First-principles data

According to transition-state theory on optB88-vdW//r2SCAN+rVV10, tricarbonyl(trimethylenemethane)ruthenium adsorbed on a full inhibitor layer of (dimethylamino)trimethylsilane (bound by SiMe3(NMe2) → SiC3H9* + C2H6N*; 1.1 per nm²), less one molecule per cell, on Mo(110)-(2×1)-O (0.5 ML, threefold hollow sites) (surface cell area 1.82 nm², p = 10 Pa) (remark: not checked against measurements; with estimated vibrations) has a base-10 logarithm of the equilibrium fractional coverage of the intact adsorbate at 250 °C, without reactions of -6.4.
According to transition-state theory on rev-vdW-DF2//r2SCAN+rVV10, the reaction Ir(acac)3 → IrC5H7O2* + C5H7O2* + C5H7O2* (in which further bonds part too; Ir(acac)3 = tris(acetylacetonato)iridium) on clean TiN (100) facet (surface cell area 1.78 nm², p = 10 Pa) (remark: this method missed its lab check on sticking probabilities; a structure isn't fully relaxed) has a log10 of the reactive sticking coefficient at 250 °C of 0.0.
At the transition-state theory on HSE06-D3(BJ)//r2SCAN+rVV10 level, (dimethylamino)dimethyl(3,3,3-trifluoropropyl)silane adsorbed on amorphous HfO₂ with 6.7 OH/nm² (surface cell area 1.19 nm², p = 10 Pa) (remark: not checked against measurements; one patch of a glass that a learned potential made) shows a base-10 logarithm of the equilibrium fractional coverage of the intact adsorbate at 250 °C, without reactions of -3.4.
According to rev-vdW-DF2//r2SCAN+rVV10, the reaction Ru(dmbd)(CO)3 → Ru(dmbd)(CO)2* + CO* (Ru(dmbd)(CO)3 = tricarbonyl(2,3-dimethylbutadiene)ruthenium) on Ru(0001) surface with a full monolayer of hydrogen adsorbed at fcc sites (simulation cell cross-section 1.01 nm²) (remark: r2SCAN+rVV10 missed its lab check on barriers; the saddle may be that of another motion) has an activation barrier relative to the adsorbed state of 1.02 eV and a saddle-point energy relative to the isolated reactants of 0.46 eV.
At the optB88-vdW//r2SCAN+rVV10 level, the reaction O-H* + MoO2Cl2 → O-MoO2Cl* + HCl at a full inhibitor layer of (dimethylamino)dimethyl(octyl)silane (bound by SiMe2(nOct)(NMe2) + H* → SiC10H23* + C2H7N; 2.7 per nm²), less one molecule per cell, on amorphous Al₂O₃ with 7.2 OH/nm² (simulation cell cross-section 1.11 nm²) (remark: not checked against measurements; one patch of a glass that a learned potential made; the slab has a lower form; the top may be a constrained point on the way into the layer) shows a saddle-point energy relative to the isolated reactants of -0.42 eV.
At the r2SCAN+rVV10 level, the reaction Ru(dmbd)(CO)3 → Ru(dmbd)(CO)2* + CO (Ru(dmbd)(CO)3 = tricarbonyl(2,3-dimethylbutadiene)ruthenium) on Si0.5Ge0.5(100)-(2×1), with one H on each dimer atom (1.22 nm² cell) (remark: this method missed its lab check on barriers; one random arrangement of the alloy) shows an activation barrier relative to the adsorbed state of 1.63 eV and a saddle-point energy relative to the isolated reactants of 1.06 eV.
According to rev-vdW-DF2//r2SCAN+rVV10, WOCl4 adsorbed on a full inhibitor layer of butanethiol (bound by BuSH → C4H9S* + ½ H2; 6.1 per nm²) on clean (110) facet of W (simulation cell cross-section 1.48 nm²) (remark: not checked against measurements; the adsorbed precursor is ionized, so this holds only at about one per cell) has an adsorption energy for molecular (undissociated) adsorption, negative if favourable of -1.17 eV.
According to transition-state theory on optB88-vdW//r2SCAN+rVV10, the reaction Ru(cymene)(chd·H)* + H2 → RuH(cymene)(chd·H)* + H* (with that H on an atom that held the fragment) on amorphous SiO₂ surface with 4.1 OH per nm², after Ru(cymene)(chd) adsorption via H transfer from O-H* to chd, giving O-Ru(cymene)(chd·H)* (surface cell area 1.45 nm², p = 10 Pa) (remark: not checked against measurements; a lower path may exist; a product has no bond to the surface, and might desorb; one patch of a glass that a learned potential made; other bonds change too; the precursor's own reaction is doubtful; the slab has a lower form) has a common logarithm of the rate coefficient for the reverse process (per second) at 250 °C of -0.9.
At the transition-state theory on optB88-vdW//r2SCAN+rVV10 level, the reaction [C6H6N]* + MoCl5 → Cl* + [C6H6N]MoCl4 at a full inhibitor layer of aniline (bound by aniline + OH* → C6H6N* + H2O; 3.8 per nm²) on disordered RuO₂/Ru(0001) with 3.8 OH nm⁻², a stand-in for ruthenium's native oxide (surface cell area 1.57 nm², p = 10 Pa) (remark: not checked against measurements; a structure isn't fully relaxed; from a constrained structure, not a true saddle; its electronic state is in doubt; one patch of a glass that a learned potential made; the adsorbed precursor is ionized, so this holds only at about one per cell; with estimated vibrations) shows a log10 of the site-normalized net reaction rate in s⁻¹ at 250 °C, with competing channels neglected of -3.3, a log10 of the site-normalized net reaction rate in s⁻¹ at 400 °C, with competing channels neglected of -3.0 and a log10 of the site-normalized net reaction rate in s⁻¹ at 550 °C, with competing channels neglected of -2.8.
According to transition-state theory on rev-vdW-DF2//r2SCAN+rVV10, the reaction Si-H* + GeCl4 → Si-GeCl3* + HCl on H-terminated Si(110) (one H per top-layer Si atom) (surface cell area 1.25 nm², p = 10 Pa) (remark: this method missed its lab check on sticking probabilities; with estimated vibrations) has a base-10 logarithm of the unimolecular rate constant from the adsorbed state in s⁻¹ at 250 °C of -8.4.
At the r2SCAN+rVV10 level, the reaction Ru(EtCp)* + H2 → RuH* + EtCpH on AlN(0001), with NH2 on three in four of the top Al atoms and NH3 on the rest, carrying the product of N-H* + Ru(EtCp)(dmpd) → N-Ru(EtCp)* + Hdmpd (simulation cell cross-section 1.00 nm²) (remark: not checked against measurements; a structure isn't fully relaxed; the polar slab has an unscreened field; the precursor's own reaction is doubtful) shows a ΔEr for non-interacting reactants going to non-interacting products of 3.13 eV and a ΔE_des (gaseous product) of 2.27 eV.
According to transition-state theory on r2SCAN+rVV10, the reaction N-H* + SiHCl3 → N-SiHCl2* + HCl on amorphous Si₃N₄, surface groups: 4.3 NH₂/nm² + 4.3 NH/nm² (surface cell area 1.16 nm², p = 10 Pa) (remark: this method missed its lab check on sticking probabilities; a lower path may exist; an adduct forms first, over the path's highest saddle; includes a surface proton's move; its edge-sharing tetrahedra may be unusually reactive; one patch of a glass that a learned potential made; the adsorbed by-product has given its proton to another atom; the slab has a lower form) has a log10 of the site-normalized net reaction rate in s⁻¹ at 150 °C, with competing channels neglected of 0.7, a log10 of the site-normalized net reaction rate in s⁻¹ at 250 °C, with competing channels neglected of 0.5, a log10 of the site-normalized net reaction rate in s⁻¹ at 350 °C, with competing channels neglected of 0.3 and a log10 of the site-normalized net reaction rate in s⁻¹ at 450 °C, with competing channels neglected of 0.2.
According to r2SCAN+rVV10, the reaction [C5H14NSi]* + Hf(NMe2)4 → NMe2* + [C5H14NSi]Hf(NMe2)3* (Hf(NMe2)4 = tetrakis(dimethylamido)hafnium) at a full inhibitor layer of (dimethylamino)trimethylsilane (bound by SiMe3(NMe2) → SiC5H14N* + ½ H2; 1.9 per nm²) on clean (111) facet of Ir (simulation cell cross-section 1.59 nm²) has a d_short(Hf-N) of the reacting pairs at the TS of 2.30 Å, a transition-state Hf-N distance of the reacting pairs, longer of the two of 2.62 Å and a N–Ir distance between the reacting atoms in the transition state of 2.61 Å.
According to transition-state theory on rev-vdW-DF2//r2SCAN+rVV10, the reaction Ru(EtCp)2 → C14H17Ru* + H* (by C-H scission, and then H2O leaves to the gas; Ru(EtCp)2 = bis(ethylcyclopentadienyl)ruthenium) at a full inhibitor layer of 3-hexyne (bound by hexyne + H* → C6H11*; 2.7 per nm²), less one molecule per cell, on a-MoO₃ with 4.1 OH/nm² (Mo native oxide model) (surface cell area 1.46 nm², p = 10 Pa) (remark: not checked against measurements; from a constrained structure, not a true saddle; its electronic state is in doubt; one patch of a glass that a learned potential made; with estimated vibrations) has a log10 of the site-normalized net reaction rate in s⁻¹ at 150 °C, with competing channels neglected of -8.6, a log10 of the site-normalized net reaction rate in s⁻¹ at 250 °C, with competing channels neglected of -7.2 and a log10 of the site-normalized net reaction rate in s⁻¹ at 350 °C, with competing channels neglected of -6.2.
According to rev-vdW-DF2//r2SCAN+rVV10, the reaction C8H20NSi* + H2O → SiMe2(nBu)(NMe2) + OH* at a full inhibitor layer of butyl(dimethylamino)dimethylsilane (bound by SiMe2(nBu)(NMe2) → SiC8H20N* + ½ H2; 1.3 per nm²) on clean (111) facet of Cu (simulation cell cross-section 1.48 nm²) (remark: r2SCAN+rVV10 missed its lab check on layers' densities and losses) has an activation barrier relative to the adsorbed state of 1.20 eV, a saddle-point energy relative to the isolated reactants of 0.83 eV, an energy change of reaction from isolated reactants to adsorbed products of -0.62 eV, a ΔEr for non-interacting reactants going to non-interacting products of 0.38 eV and a ΔE_des (gaseous product) of 1.00 eV.
According to transition-state theory on r2SCAN+rVV10, the reaction C5H14NSi* → CH2* + C4H12NSi* at a full inhibitor layer of (dimethylamino)trimethylsilane (bound by SiMe3(NMe2) → SiC5H14N* + ½ H2; 2.0 per nm²) on clean (111) facet of Rh (simulation cell cross-section 0.99 nm²) (remark: this method missed its lab check on layers' densities and losses; r2SCAN+rVV10's magnetism here may be an artefact; the products may lie far above their lowest places; with estimated vibrations) has a common logarithm of the rate coefficient for the reverse process (per second) at 250 °C of 6.5.
According to transition-state theory on ωB97M-V//r2SCAN+rVV10, the reaction O-H* + HfCp2Cl2 → O-Hf(C5H5)Cl2* + CpH (HfCp2Cl2 = dichlorobis(cyclopentadienyl)hafnium) on hydroxylated m-ZrO₂(1̄11) slab carrying 4.5 bridging OH per nm² (surface cell area 1.33 nm², p = 10 Pa) (remark: r2SCAN+rVV10 missed its lab check on sticking probabilities; a higher saddle may lie on the way; a lower path may exist; other bonds change too) has a common logarithm of the rate coefficient for the reverse process (per second) at 250 °C of 7.8 and a log10 of the reactive sticking coefficient at 250 °C of -0.8.
According to rev-vdW-DF2//r2SCAN+rVV10, the reaction O-H* + Hf(NMe2)4 → O-Hf(NMe2)3* + HNMe2 (with further changes of bonds; Hf(NMe2)4 = tetrakis(dimethylamido)hafnium) on GaN(0001) with 75% of the surface Ga atoms bearing OH and 25% bearing H₂O (simulation cell cross-section 1.05 nm²) (remark: not checked against measurements; the polar slab has an unscreened field; the slab has a lower form) has an energy of the separated products relative to the separated reactants, with surface annealing of -3.81 eV.
According to transition-state theory on r2SCAN+rVV10, the reaction O-H* + Hf(MeCp)2Me(OMe) → O-Hf(MeCp)2Me* + MeOH (Hf(MeCp)2Me(OMe) = methoxo(methyl)bis(methylcyclopentadienyl)hafnium) on amorphous InGaZnO₄ with 6.9 OH/nm² (surface cell area 1.16 nm², p = 10 Pa) (remark: this method missed its lab check on sticking probabilities; one patch of a glass that a learned potential made; the slab has a lower form; with estimated vibrations) has an Ea(from adsorbed state, 250 °C) in the Arrhenius rate law of 0.48 eV, a log10 of the frequency factor for reaction of the adsorbed molecule in s⁻¹ at 250 °C of 13.7, a base-10 logarithm of the unimolecular rate constant from the adsorbed state in s⁻¹ at 250 °C of 9.0, a common logarithm of the rate coefficient for the reverse process (per second) at 250 °C of 4.7 and a log10 of the reactive sticking coefficient at 250 °C of 0.0.
According to transition-state theory on r2SCAN+rVV10, the reaction MoO2Cl2 → MoO2Cl* + Cl* at a full inhibitor layer of butanethiol (bound by BuSH → C4H9S* + H*; 3.6 per nm²), less one molecule per cell, on bare CoSi2(111), ending in a Si-Co-Si trilayer (1.10 nm² cell, gas at 10 Pa) (remark: not checked against measurements; with estimated vibrations) has an Ea(from adsorbed state, 400 °C) in the Arrhenius rate law of 0.34 eV, a log10 of the frequency factor for reaction of the adsorbed molecule in s⁻¹ at 400 °C of 13.2, a base-10 logarithm of the unimolecular rate constant from the adsorbed state in s⁻¹ at 400 °C of 10.7, a common logarithm of the rate coefficient for the reverse process (per second) at 400 °C of 11.8 and a base-10 logarithm of the per-site forward rate in s⁻¹ at 400 °C, assuming no reverse reaction of 4.2.
According to r2SCAN+rVV10, the reaction HfCl4 → HfCl3* + Cl* at a full inhibitor layer of bis(dimethylamino)dimethylsilane (bound by SiMe2(NMe2)2 → SiC4H12N* + C2H6N*; 1.3 per nm²) on clean distorted cubic-phase TaN(100) (simulation cell cross-section 1.54 nm²) (remark: the ideal slab's distortion is peculiar to this cell) has a Hf–Cl distance between the reacting atoms in the transition state of 3.77 Å, a Hf–N distance between the reacting atoms in the transition state of 2.03 Å and a Cl–Ta distance between the reacting atoms in the transition state of 3.03 Å.
At the transition-state theory on optB88-vdW//r2SCAN+rVV10 level, the reaction Hf(NMe2)4 → C8H23HfN4* + H* (by C-H scission; Hf(NMe2)4 = tetrakis(dimethylamido)hafnium) at a full inhibitor layer of 3-hexyne (bound by hexyne → C6H9* + H*; 2.6 per nm²) on bare C54-TiSi2(001) (1.57 nm² cell, gas at 10 Pa) (remark: not checked against measurements; the slab has a lower form; with estimated vibrations) shows a base-10 logarithm of the unimolecular rate constant from the adsorbed state in s⁻¹ at 250 °C of -6.0 and a log10 of the reactive sticking coefficient at 250 °C of -18.2.
At the RPBE//r2SCAN+rVV10 level, the reaction HfCp(NMe2)3 → Hf(C5H5)(NMe2)2* + NMe2* (HfCp(NMe2)3 = (cyclopentadienyl)tris(dimethylamido)hafnium) on clean NiAl (110) facet (simulation cell cross-section 0.92 nm²) (remark: r2SCAN+rVV10 missed its lab check on barriers; crowded by its periodic images; the saddle may be that of another motion) shows an activation barrier relative to the adsorbed state of 0.63 eV and a saddle-point energy relative to the isolated reactants of 2.01 eV.